Simulation summary

half-Heusler TaRuSb, neutral Sb-on-Ta antisite, 24-atom supercell, referenced to the pure elements
functional: DFT-PBEsol
defect formation energy: 1.28 eV

TaNb₃Se₈ (P2/m), neutral Se vacancy (site 4 of 4), 24-atom supercell, referenced to the pure elements
functional: WC
remark: doubtful: it includes the strain energy of another functional's geometry
defect formation energy: 3.07 eV

β-Ge₃N₄, neutral H in an interstitial position, germanium-rich, 28 atoms/cell
functional: DFT-PBE
defect formation energy: 1.73 eV

Sc₄HfZrO₁₀ (Pm), neutral O vacancy (next to 2 Sc and 1 Zr), 32-atom supercell, referenced to the pure elements
functional: DFT-PBE
remark: doubtful: it includes the strain energy of another functional's geometry
defect formation energy: 6.58 eV

TiMoS₄ (P6̄m2), neutral Mo-on-Ti antisite, 24-atom supercell, referenced to the pure elements
functional: DFT (LDA)
remark: doubtful: it includes the strain energy of another functional's geometry
defect formation energy: 1.32 eV

Ga₂PAs (P2), neutral As-on-P antisite (site 2 of 2), 32-atom supercell, referenced to the pure elements
functional: LAK
remark: doubtful: it includes the strain energy of another functional's geometry
defect formation energy: 0.33 eV

V2MoRu (Fm-3m), neutral Ru vacancy, 32-atom cell, from the pure elements
functional: PET-MAD-S 1.6 (machine-learned potential)
defect formation energy: 3.73 eV

Ba₂BiTaO₆ (Pm), neutral H in an interstitial position, 30-atom supercell, referenced to the pure elements
functional: revPBE
remark: doubtful: it includes the strain energy of another functional's geometry
defect formation energy: 1.54 eV